DFT results

transition-state theory on rev-vdW-DF2//r2SCAN+rVV10 run on clean Mo(110), reaction Mo(CO)6 → Mo(CO)5* + CO* at a full inhibitor layer of butyl(dimethylamino)dimethylsilane (bound by SiMe2(nBu)(NMe2) → SiC8H20N* + ½ H2; 2.0 per nm²), less one molecule per cell,, 10 Pa gas pressure, 1.54 nm² cell (remark: not checked against measurements; with estimated vibrations) finished: log10 of the rate constant of the reverse reaction in s⁻¹ at 250 °C = 9.3, log10 of the reaction probability at 250 °C = 0.0
transition-state theory on rev-vdW-DF2//r2SCAN+rVV10 run on clean Cu(111), reaction [CH2O3S]H* + RuO4 → [CH2O3S]ORuO2(OH)* at a full inhibitor layer of methanesulfonic acid (bound by MeSO3H → CH3SO3* + ½ H2; 5.4 per nm²), 10 Pa gas pressure, 1.48 nm² cell (remark: not checked against measurements; an unconfirmed saddle; the reference layer relaxed to a lower form; with estimated vibrations) finished: log10 of the rate constant of the reverse reaction in s⁻¹ at 250 °C = -4.1, log10 of the reaction probability at 250 °C = -13.0
transition-state theory on r2SCAN+rVV10 run on clean Ru(0001), reaction Ru(cymene)(chd) → C16H21Ru* + H* (by C-H scission; Ru(cymene)(chd) = (1,3-cyclohexadiene)(p-cymene)ruthenium) at a full inhibitor layer of acetylacetone (enol) (bound by Hacac → C5H7O2* + ½ H2; 2.5 per nm²), less one molecule per cell,, 10 Pa gas pressure, 1.57 nm² cell (remark: not checked against measurements; a spectator ligand has slipped on or left its metal; other bonds change too; the top may be a constrained point on the way into the layer; with estimated vibrations) finished: log10 of the rate constant of the reverse reaction in s⁻¹ at 250 °C = 7.1
transition-state theory on optB88-vdW//r2SCAN+rVV10 run on hydroxylated m-ZrO2(-111) slab carrying 4.5 bridging OH per nm², reaction O-H* + Hf(MeCp)2Me(OMe) → O-Hf(MeCp)2Me* + MeOH (Hf(MeCp)2Me(OMe) = methoxo(methyl)bis(methylcyclopentadienyl)hafnium), 10 Pa gas pressure, 1.33 nm² cell (remark: r2SCAN+rVV10 missed its lab check on sticking probabilities; a lower path may exist) finished: log10 of the rate constant of the reverse reaction in s⁻¹ at 250 °C = 5.3, log10 of the reaction probability at 250 °C = 0.0
transition-state theory on r2SCAN+rVV10 run on clean W(110), reaction HfCl4 → HfCl3* + Cl* at a full inhibitor layer of hexafluoroacetylacetone (enol) (bound by Hhfac → C5HO2F6* + ½ H2; 2.0 per nm²), less one molecule per cell,, 10 Pa gas pressure, 1.48 nm² cell (remark: not checked against measurements; with estimated vibrations) finished: log10 of the rate constant of the reverse reaction in s⁻¹ at 250 °C = 10.5, log10(r_fwd / s⁻¹) per site at 250 °C, reverse reaction neglected = 4.1
transition-state theory on optB88-vdW//r2SCAN+rVV10 run on amorphous SiO2 with 4.1 OH per nm², reaction O-H* + Hf(NMe2)4 → O-Hf(NMe2)3* + HNMe2 (Hf(NMe2)4 = tetrakis(dimethylamido)hafnium) at a full inhibitor layer of butyltrihydroxysilane (bound by Si(nBu)(OH)3 + H* → SiC4H11O2* + H2O; 2.8 per nm²), less one molecule per cell,, 1.45 nm² cell, gas at 10 Pa (remark: not checked against measurements; from a constrained structure, not a true saddle; one patch of a glass that a learned potential made; the slab has a lower form; with estimated vibrations) finished: log10 of the rate constant of the reverse reaction in s⁻¹ at 250 °C = 3.0, log10 of the reaction probability at 250 °C = 0.0
transition-state theory on rev-vdW-DF2//r2SCAN+rVV10 run on a-Si3N4 slab terminated by NH2 (4.3 nm⁻²) and NH (4.3 nm⁻²), reaction N-H* + AlCl3 → N-AlCl2* + HCl, 10 Pa gas pressure, 1.16 nm² cell (remark: this method missed its lab check on sticking probabilities; its edge-sharing tetrahedra may be unusually reactive; one patch of a glass that a learned potential made; the adsorbed by-product has given its proton to another atom; the slab has a lower form) finished: log10 of the rate constant of the reverse reaction in s⁻¹ at 250 °C = 8.7
transition-state theory on rev-vdW-DF2//r2SCAN+rVV10 run on bare TiN(100) surface, reaction [C4H7O]* + MoO2Cl2 → Cl* + [C4H7O]MoO2Cl* at a full inhibitor layer of butanal (bound by butanal → C4H7O* + ½ H2; 5.6 per nm²), 10 Pa gas pressure, 1.78 nm² cell (remark: not checked against measurements; from a constrained structure, not a true saddle; the top may be a constrained point on the way into the layer; with estimated vibrations) finished: log10 of the rate constant of the reverse reaction in s⁻¹ at 400 °C = 0.4
transition-state theory on rev-vdW-DF2//r2SCAN+rVV10 run on OH-covered Cu2O(100) (5.6 bridging OH per nm²), a model for native Cu oxide, reaction [C2H5O]* + MoCl5 → Cl* + [C2H5O]MoCl4 at a full inhibitor layer of ethanol (bound by EtOH + OH* → C2H5O* + H2O; 5.6 per nm²), 10 Pa gas pressure, 1.43 nm² cell (remark: not checked against measurements; from a constrained structure, not a true saddle; other bonds change too; with estimated vibrations) finished: log10 of the rate constant of the reverse reaction in s⁻¹ at 400 °C = 4.3
transition-state theory on r2SCAN+rVV10 run on amorphous Al2O3 with 7.2×10¹⁴ OH/cm², reaction W(CO)6 → W(CO)5* + CO, 10 Pa gas pressure, 1.11 nm² cell (remark: this method missed its lab check on sticking probabilities; one patch of a glass that a learned potential made; other bonds change too; the slab has a lower form) finished: log10 of the rate constant of the reverse reaction in s⁻¹ at 250 °C = 6.1, log10 of the reaction probability at 250 °C = -10.5
transition-state theory on rev-vdW-DF2//r2SCAN+rVV10 run on bare C54-TiSi2(001), reaction Ru(cymene)(chd) → C16H21Ru* + H* (by C-H scission; Ru(cymene)(chd) = (1,3-cyclohexadiene)(p-cymene)ruthenium), 1.57 nm² cell, gas at 10 Pa (remark: this method missed its lab check on sticking probabilities; a higher saddle may lie on the way; the slab has a lower form) finished: log10 of the rate constant of the reverse reaction in s⁻¹ at 250 °C = 8.0, log10 of the reaction probability at 250 °C = 0.0
transition-state theory on optB88-vdW//r2SCAN+rVV10 run on amorphous HfO2 with 6.7×10¹⁴ OH/cm², reaction Zr(NMe2)4 → ZrC8H24N4(H)* (in which the surface's O-H bond parts, with what it took from the surface in brackets; Zr(NMe2)4 = tetrakis(dimethylamido)zirconium), 10 Pa gas pressure, 1.19 nm² cell (remark: r2SCAN+rVV10 missed its lab check on sticking probabilities; from a constrained structure, not a true saddle; one patch of a glass that a learned potential made; with estimated vibrations) finished: log10 of the rate constant of the reverse reaction in s⁻¹ at 250 °C = 6.7, log10(r_fwd / s⁻¹) per site at 250 °C, reverse reaction neglected = 4.1
transition-state theory on r2SCAN+rVV10 run on a-Si2N2O with NH2, OH and NH surface densities of 1.7, 3.4 and 3.4 nm⁻², reaction O-H* + MoOCl4 → O-MoOCl3* + HCl, 10 Pa gas pressure, 1.18 nm² cell (remark: this method missed its lab check on sticking probabilities; its edge-sharing tetrahedra may be unusually reactive; one patch of a glass that a learned potential made; the adsorbed by-product has given its proton to another atom; the slab has a lower form) finished: log10 of the rate constant of the reverse reaction in s⁻¹ at 250 °C = 8.9
transition-state theory on HSE06-D3(BJ)//r2SCAN+rVV10 run on amorphous Ta2O5 with 4.7×10¹⁴ OH/cm², reaction [C4H9S]* + MoCl5 → Cl* + [C4H9S]MoCl4 at a full inhibitor layer of butanethiol (bound by BuSH + OH* → C4H9S* + H2O; 3.1 per nm²), 10 Pa gas pressure, 1.27 nm² cell (remark: not checked against measurements; a higher saddle may lie on the way; from a constrained structure, not a true saddle; in the adsorbed product the ligand only bridges to the surface; one patch of a glass that a learned potential made; the products lie above the transition state; the slab has a lower form; with estimated vibrations) finished: log10 of the rate constant of the reverse reaction in s⁻¹ at 400 °C = 12.3